First-principles data

Al7GaCu4Ni4 (P4mm, no. 99), V_Cu[0] center; r2SCAN meta-GGA; total magnetic moment difference (cell with one vacancy minus perfect cell) 0.00 Bohr magnetons